First-principles data

[transition-state theory on HSE06-D3(BJ)//r2SCAN+rVV10] 4H-SiC(000-1) with single-bilayer steps and hydrogen passivation everywhere but the reaction site, reaction PH3(g) → PH2* + H* (dissociative adsorption; PH2 goes to the Si atom and H to the C atom) at an atom of a step's edge and a top atom bonded to it (bare Si and bare C), 2.62 nm² cell (remark: r2SCAN+rVV10 missed its lab check on barriers): log10 of the rate of crossing the barrier in s⁻¹ (from the gas at 1 Torr, per free site, 1100 °C) = 4.0, log10 of the rate of crossing the barrier in s⁻¹ (from the gas at 1 Torr, per free site, 1350 °C) = 3.9, log10 of the rate of crossing the barrier in s⁻¹ (from the gas at 1 Torr, per free site, 1600 °C) = 3.9, log10 of the rate constant of crossing the barrier in s⁻¹ (from the adsorbed state, 1100 °C) = 11.2, log10 of the rate constant of crossing the barrier in s⁻¹ (from the adsorbed state, 1350 °C) = 11.6, log10 of the rate constant of crossing the barrier in s⁻¹ (from the adsorbed state, 1600 °C) = 11.8
[transition-state theory on RPBE//r2SCAN+rVV10] Ge(100)-(2×1), with one OH and one H on each dimer, and every OH on the same side of the row, reaction O-H* + BCl3 → O-BCl2* + HCl (first ligand exchange), 1.28 nm² cell (remark: r2SCAN+rVV10 missed its lab check on barriers): log10 of the rate of crossing the barrier in s⁻¹ (from the gas at 1 Torr, per free site, 400 °C) = -4.6, log10 of the rate constant of crossing the barrier in s⁻¹ (from the adsorbed state, 100 °C) = 0.4, log10 of the rate constant of crossing the barrier in s⁻¹ (from the adsorbed state, 200 °C) = 3.2, log10 of the rate constant of crossing the barrier in s⁻¹ (from the adsorbed state, 300 °C) = 5.0, log10 of the rate constant of crossing the barrier in s⁻¹ (from the adsorbed state, 400 °C) = 6.2
[transition-state theory on HSE06-D3(BJ)//r2SCAN+rVV10 with a ωB97M-V cluster correction] β-Si3N4(0001) with 6.0 × 10¹⁴ NH2/cm² and 6.0 × 10¹⁴ NH/cm², etch step (*N)2(*NH)Si(OH) + H2O(g) → (*N)2Si(OH)2···*NH2 (H2O adding across the Si-N back bond (to *NH)), 1.50 nm² cell (remark: r2SCAN+rVV10 missed its lab check on barriers): log10 of the rate of crossing the barrier in s⁻¹ (from the gas at 1 Torr, per free site, 25 °C) = -25.8, log10 of the rate of crossing the barrier in s⁻¹ (from the gas at 1 Torr, per free site, 250 °C) = -13.9, log10 of the rate of crossing the barrier in s⁻¹ (from the gas at 1 Torr, per free site, 600 °C) = -7.5, log10 of the rate constant of crossing the barrier in s⁻¹ (from the adsorbed state, 25 °C) = -23.8, log10 of the rate constant of crossing the barrier in s⁻¹ (from the adsorbed state, 250 °C) = -8.6, log10 of the rate constant of crossing the barrier in s⁻¹ (from the adsorbed state, 600 °C) = -0.5
[transition-state theory on RPBE//r2SCAN+rVV10] adsorbate-free amorphous HfO2, etch step CH3F(g) → CH3 (on 1 O) + F (on 1 Hf) (CH3F breaking its C-F bond), 1.19 nm² cell (remark: not checked against measurements; one patch of a glass that a learned potential made): log10 of the rate of crossing the barrier in s⁻¹ (from the gas at 1 Torr, per free site, 250 °C) = -8.8, log10 of the rate of crossing the barrier in s⁻¹ (from the gas at 1 Torr, per free site, 600 °C) = -4.4, log10 of the rate constant of crossing the barrier in s⁻¹ (from the adsorbed state, 25 °C) = -10.7, log10 of the rate constant of crossing the barrier in s⁻¹ (from the adsorbed state, 250 °C) = -0.9, log10 of the rate constant of crossing the barrier in s⁻¹ (from the adsorbed state, 600 °C) = 4.4
[transition-state theory on r2SCAN+rVV10] Si(100)-(2×1), with one NH2 and one H on each dimer, and every NH2 on the same side of the row, etch step (*Si)2(*SiH)Si(NH2) + H2O(g) → (*Si)2(*SiH)Si(OH) + NH3(g) (H2O replacing NH2), 1.18 nm² cell (remark: this method missed its lab check on barriers): log10 of the rate of crossing the barrier in s⁻¹ (from the gas at 1 Torr, per free site, 25 °C) = -5.4, log10 of the rate of crossing the barrier in s⁻¹ (from the gas at 1 Torr, per free site, 250 °C) = -2.5, log10 of the rate of crossing the barrier in s⁻¹ (from the gas at 1 Torr, per free site, 600 °C) = -1.0, log10 of the rate constant of crossing the barrier in s⁻¹ (from the adsorbed state, 25 °C) = -3.6, log10 of the rate constant of crossing the barrier in s⁻¹ (from the adsorbed state, 250 °C) = 2.7, log10 of the rate constant of crossing the barrier in s⁻¹ (from the adsorbed state, 600 °C) = 6.0
[transition-state theory on r2SCAN+rVV10] Si0.5Ge0.5(100)-(2×1) with one H per dimer atom, etch step (*Ge)2(*SiH)Ge(OH) + H2O(g) → (*Ge)2Ge(OH)2 + *SiH2 (H2O breaking the Ge-Si dimer bond), 1.22 nm² cell (remark: this method missed its lab check on barriers; one random arrangement of the alloy): log10 of the rate of crossing the barrier in s⁻¹ (from the gas at 1 Torr, per free site, 25 °C) = -14.0, log10 of the rate of crossing the barrier in s⁻¹ (from the gas at 1 Torr, per free site, 250 °C) = -6.9, log10 of the rate of crossing the barrier in s⁻¹ (from the gas at 1 Torr, per free site, 600 °C) = -3.1, log10 of the rate constant of crossing the barrier in s⁻¹ (from the adsorbed state, 25 °C) = -11.5, log10 of the rate constant of crossing the barrier in s⁻¹ (from the adsorbed state, 250 °C) = -1.4, log10 of the rate constant of crossing the barrier in s⁻¹ (from the adsorbed state, 600 °C) = 4.0
[transition-state theory on HSE06-D3(BJ)//r2SCAN+rVV10 with a ωB97M-V cluster correction] amorphous SiO2 with 4.1 Si-CH3 per nm², etch step (*O)3Si(CH3) + HCl(g) → (*O)3SiCl + CH4(g) (HCl replacing CH3), at the Si that starts bonded to O at 1.61, O at 1.64, O at 1.66 and C at 1.84 Å, whose 1.84 Å bond breaks, 1.45 nm² cell (remark: r2SCAN+rVV10 missed its lab check on barriers; may include the release of crowding strain; one patch of a glass that a learned potential made; one site of one small amorphous model): log10 of the rate of crossing the barrier in s⁻¹ (from the gas at 1 Torr, per free site, 25 °C) = -31.7, log10 of the rate of crossing the barrier in s⁻¹ (from the gas at 1 Torr, per free site, 250 °C) = -17.0, log10 of the rate of crossing the barrier in s⁻¹ (from the gas at 1 Torr, per free site, 600 °C) = -9.0, log10 of the rate constant of crossing the barrier in s⁻¹ (from the adsorbed state, 25 °C) = -28.1, log10 of the rate constant of crossing the barrier in s⁻¹ (from the adsorbed state, 250 °C) = -11.0, log10 of the rate constant of crossing the barrier in s⁻¹ (from the adsorbed state, 600 °C) = -1.9
[transition-state theory on rev-vdW-DF2//r2SCAN+rVV10] bare (100) facet of NiO, etch step *Ni + *OH + HBr(g) → *Ni-Br + H2O(g) (HBr turning OH into H2O; once the site has reacted with 1 HBr), 1.38 nm² cell (remark: not checked against measurements; a barrierless path may exist; no Hubbard U): log10 of the rate of crossing the barrier in s⁻¹ (from the gas at 1 Torr, per free site, 25 °C) = 4.3, log10 of the rate of crossing the barrier in s⁻¹ (from the gas at 1 Torr, per free site, 250 °C) = 3.7, log10 of the rate of crossing the barrier in s⁻¹ (from the gas at 1 Torr, per free site, 600 °C) = 3.4, log10 of the rate constant of crossing the barrier in s⁻¹ (from the adsorbed state, 25 °C) = 5.4, log10 of the rate constant of crossing the barrier in s⁻¹ (from the adsorbed state, 250 °C) = 8.6, log10 of the rate constant of crossing the barrier in s⁻¹ (from the adsorbed state, 600 °C) = 10.4
[transition-state theory on ωB97M-V//r2SCAN+rVV10] β-Ga2O3(010), hydroxylated, terminal OH 5.8 nm⁻², bridging OH 5.8 nm⁻², reaction O-GaEt2* + H2O → O-GaEt(OH)* + C2H6 (co-reactant's ligand exchange; following O-H* + GaEt3 → O-GaEt2* + C2H6; the grafted Ga is bonded to one O and one OH of the surface), 1.37 nm² cell (remark: r2SCAN+rVV10 missed its lab check on barriers; a higher saddle may lie on the way; a lower path may exist; the barrier may be largely the molecule's release from another site): log10 of the rate of crossing the barrier in s⁻¹ (from the gas at 1 Torr, per free site, 100 °C) = -6.8, log10 of the rate of crossing the barrier in s⁻¹ (from the gas at 1 Torr, per free site, 200 °C) = -5.0, log10 of the rate of crossing the barrier in s⁻¹ (from the gas at 1 Torr, per free site, 300 °C) = -3.8, log10 of the rate of crossing the barrier in s⁻¹ (from the gas at 1 Torr, per free site, 400 °C) = -2.9, log10 of the rate constant of crossing the barrier in s⁻¹ (from the adsorbed state, 100 °C) = -6.5, log10 of the rate constant of crossing the barrier in s⁻¹ (from the adsorbed state, 200 °C) = -2.4
[transition-state theory on RPBE//r2SCAN+rVV10] otherwise clean GaN(11-20), reaction NH3(g) + C2H5* → NH2* + C2H6(g) (exchange with a surface group; the molecule's H atom bonds to the surface group's C atom, and the rest of the molecule stays on the surface) at a surface Ga atom, a neighbouring N bears H, 1.14 nm² cell (remark: not checked against measurements): log10 of the rate of crossing the barrier in s⁻¹ (from the gas at 1 Torr, per free site, 700 °C) = -2.5, log10 of the rate of crossing the barrier in s⁻¹ (from the gas at 1 Torr, per free site, 900 °C) = -1.7, log10 of the rate of crossing the barrier in s⁻¹ (from the gas at 1 Torr, per free site, 1100 °C) = -1.0, log10 of the rate constant of crossing the barrier in s⁻¹ (from the adsorbed state, 700 °C) = 4.3, log10 of the rate constant of crossing the barrier in s⁻¹ (from the adsorbed state, 900 °C) = 5.8, log10 of the rate constant of crossing the barrier in s⁻¹ (from the adsorbed state, 1100 °C) = 6.8
[transition-state theory on r2SCAN+rVV10] clean Ge(001)-2×1, reaction BH3(g) → BH2* + H* (dissociative adsorption; BH2 goes to the Ge atom and H to the Sn atom) at neighbouring atoms of two dimers in one row (bare Ge and bare Sn), 2.56 nm² cell (remark: this method missed its lab check on barriers; a higher saddle may lie on the way): log10 of the rate of crossing the barrier in s⁻¹ (from the gas at 1 Torr, per free site, 500 °C) = 5.0, log10 of the rate constant of crossing the barrier in s⁻¹ (from the adsorbed state, 300 °C) = 4.3, log10 of the rate constant of crossing the barrier in s⁻¹ (from the adsorbed state, 400 °C) = 5.6, log10 of the rate constant of crossing the barrier in s⁻¹ (from the adsorbed state, 500 °C) = 6.6
[transition-state theory on r2SCAN+rVV10] AlN(11-20) surface without adsorbates, reaction NH3(g) → NH2* + H* (dissociative adsorption; NH2 goes to the Al atom and H to the N atom) at two bonded surface atoms (bare Al and bare N), 1.07 nm² cell (remark: this method missed its lab check on barriers): log10 of the rate of crossing the barrier in s⁻¹ (from the gas at 1 Torr, per free site, 1600 °C) = 4.7, log10 of the rate constant of crossing the barrier in s⁻¹ (from the adsorbed state, 1100 °C) = 9.1, log10 of the rate constant of crossing the barrier in s⁻¹ (from the adsorbed state, 1350 °C) = 9.8, log10 of the rate constant of crossing the barrier in s⁻¹ (from the adsorbed state, 1600 °C) = 10.3
[transition-state theory on RPBE//r2SCAN+rVV10] fluorinated (110) facet of rutile-phase TiO2 bearing 5.2 terminally bonded and 5.2 bridge-bonded fluorine atoms per nm², etch step *TiF2 + HF(g) → *TiF2-F + H (on 1 O) (HF splitting its H-F bond), at a site where one Ti atom starts bonded to O at 1.86, O at 1.90, O at 1.90, O at 2.02, F at 1.97, F at 1.97 Å, 1.15 nm² cell (remark: not checked against measurements; sensitive to the slab's thickness; the surface is metastable, as it has a lower form): log10 of the rate of crossing the barrier in s⁻¹ (from the gas at 1 Torr, per free site, 25 °C) = -25.2, log10 of the rate of crossing the barrier in s⁻¹ (from the gas at 1 Torr, per free site, 250 °C) = -13.5, log10 of the rate of crossing the barrier in s⁻¹ (from the gas at 1 Torr, per free site, 600 °C) = -7.3